First-principles data

vdW-DF3-opt1 gives ordered Cd0.25Zn0.75Se0.5S0.25Te0.25 in Cm a volume per atom of 24.4 Å³/atom.